Formula, Symmetry, Case, Theory, Bader charge of Ga (mean over 2 atoms 3.4 Å from the defect's centre) [e], Bader charge of Ga (mean over 2 atoms 3.5 Å from the defect's centre) [e]
wurtzite GaN, "P63mc, no. 186", "interstitial H atom neighboring a Ga monovacancy, charge state -2", r2SCAN, 1.61, 1.61